HfO6Ti, 2D sheet | PBEsol | ΔE_f -2.39 eV atom⁻¹
trigonal C4HfNbSi2 (P3m1) | r2SCAN | DOS near E_F (about ±0.4 eV) 0.248 states/eV per atom